DFT results

When Al$_{2}$O$_{4}$Zn (Imma) is calculated with PET-OMat-S (machine-learned potential), the average κ$_{L}$ at room temperature is 13.16 W/(m K) and the directionally averaged lattice thermal conductivity at room temperature without isotope scattering is 13.54 W/(m K). In experiments on Al2O4Zn (Fd-3m), the thermal conductivity is 27.3 W/(m K) (ceramic, 97.0% dense, xenon flash).
When cubic AsB is calculated with r2SCAN, the average κ$_{L}$ at room temperature is 1416 W/(m K) and the directionally averaged lattice thermal conductivity at room temperature without isotope scattering is 1669 W/(m K). In experiments on it, the thermal conductivity is 1000 W/(m K) (zincblende, single crystal, grown by CVT with NH4I).
We ran PET-OMat-S+D3(BJ) (machine-learned potential) on GaAl2N3 (I-4m2) (-1% biaxial strain in the (001) plane) and found that its average κ$_{L}$ at room temperature is 127.2 W/(m K), its κ$_{L}$ perpendicular to c at room temperature is 149.0 W/(m K) and its directionally averaged lattice thermal conductivity at room temperature without isotope scattering is 134.2 W/(m K).
When ordered Mg$_{0.5}$Zn$_{0.5}$O (Cmmm) is calculated with PET-MAD-S 1.6 (machine-learned potential), the average κ$_{L}$ at room temperature is 28.29 W/(m K) and the directionally averaged lattice thermal conductivity at room temperature without isotope scattering is 30.07 W/(m K).
We ran PET-MAD-S 1.6 (machine-learned potential) on B$_{2}$PSb (P$\bar{4}$m2) (under +1.12% shear between [110] and [001]) and found that its average κ$_{L}$ at room temperature is 181.2 W/(m K), its κ$_{L}$ perpendicular to c at room temperature is 196.7 W/(m K), its c-axis lattice thermal conductivity at room temperature is 150.1 W/(m K) and its directionally averaged lattice thermal conductivity at room temperature without isotope scattering is 236.0 W/(m K).
We ran PBEsol on HgTe (F-43m) (-1% uniaxial strain along [110]) (remark: doubtful: the differences between the cells may be largely numerical noise or rounding) and found that its average κ$_{L}$ at room temperature is 2.177 W/(m K) and its directionally averaged lattice thermal conductivity at room temperature without isotope scattering is 2.187 W/(m K). When unstrained HgTe (sphalerite, F-43m) is measured, the thermal conductivity is 2 W/(m K) (300 K).
When MgO$_{3}$Si (R3c) (pressurized to 6 GPa) is calculated with PET-OMat-S (machine-learned potential), the average κ$_{L}$ at room temperature is 18.79 W/(m K), the κ$_{L}$ perpendicular to c at room temperature is 19.23 W/(m K), the c-axis lattice thermal conductivity at room temperature is 17.90 W/(m K) and the directionally averaged lattice thermal conductivity at room temperature without isotope scattering is 19.09 W/(m K). In experiments on MgO3Si (enstatite, Pbca) at ambient pressure, the thermal conductivity is 4.34 W/(m K) (293 K).
When ordered AgIn$_{0.5}$Ga$_{0.5}$O$_{2}$ (R$\bar{3}$m) ((1,1) superlattice) is calculated with r2SCAN (remark: doubtful), the average κ$_{L}$ at room temperature is 12.22 W/(m K), the c-axis lattice thermal conductivity at room temperature is 12.32 W/(m K) and the directionally averaged lattice thermal conductivity at room temperature without isotope scattering is 12.32 W/(m K).
We ran r2SCAN on ordered Zn$_{0.25}$Hg$_{0.75}$Te (R3m) (remark: doubtful) and found that its average κ$_{L}$ at room temperature is 0.925 W/(m K), its c-axis lattice thermal conductivity at room temperature is 0.687 W/(m K) and its directionally averaged lattice thermal conductivity at room temperature without isotope scattering is 0.929 W/(m K).
When In$_{2}$LiS$_{2}$Sb (I$\bar{4}$m2) is calculated with r2SCAN, the average κ$_{L}$ at room temperature is 9.036 W/(m K), the κ$_{L}$ perpendicular to c at room temperature is 11.44 W/(m K), the c-axis lattice thermal conductivity at room temperature is 4.226 W/(m K) and the directionally averaged lattice thermal conductivity at room temperature without isotope scattering is 9.075 W/(m K).
When BeTe (F$\bar{4}$3m) (+0.5% [001] uniaxial strain) is calculated with PBEsol, the average κ$_{L}$ at room temperature is 84.97 W/(m K), the κ$_{L}$ perpendicular to c at room temperature is 85.18 W/(m K), the c-axis lattice thermal conductivity at room temperature is 84.54 W/(m K) and the directionally averaged lattice thermal conductivity at room temperature without isotope scattering is 174.8 W/(m K).
When ordered Mg$_{0.75}$Zn$_{0.25}$O (P$\bar{4}$3m) (pressurized to 8 GPa) is calculated with r2SCAN, the average κ$_{L}$ at room temperature is 43.95 W/(m K) and the directionally averaged lattice thermal conductivity at room temperature without isotope scattering is 47.97 W/(m K).
We ran PET-OMAD-S (machine-learned potential) on La$_{2}$S$_{2}$Te (Immm) and found that its average κ$_{L}$ at room temperature is 2.297 W/(m K) and its directionally averaged lattice thermal conductivity at room temperature without isotope scattering is 2.308 W/(m K).
We ran PET-MAD-S 1.6 (machine-learned potential) on Al4P3Sb (R3m) (-1.2% uniaxial strain along [0001]) and found that its average κ$_{L}$ at room temperature is 30.17 W/(m K), its κ$_{L}$ perpendicular to c at room temperature is 39.94 W/(m K) and its directionally averaged lattice thermal conductivity at room temperature without isotope scattering is 30.39 W/(m K).
We ran PET-OMat-S (machine-learned potential) on Cu2ZnPbSe4 (I-4) and found that its average κ$_{L}$ at room temperature is 3.556 W/(m K), its κ$_{L}$ perpendicular to c at room temperature is 3.664 W/(m K), its c-axis lattice thermal conductivity at room temperature is 3.341 W/(m K) and its directionally averaged lattice thermal conductivity at room temperature without isotope scattering is 3.581 W/(m K).
When ordered Mg$_{0.5}$Hg$_{0.5}$Te (P$\bar{4}$m2) is calculated with PET-OMAD-S (machine-learned potential), the average κ$_{L}$ at room temperature is 0.770 W/(m K), the κ$_{L}$ perpendicular to c at room temperature is 0.863 W/(m K), the c-axis lattice thermal conductivity at room temperature is 0.584 W/(m K) and the directionally averaged lattice thermal conductivity at room temperature without isotope scattering is 0.775 W/(m K).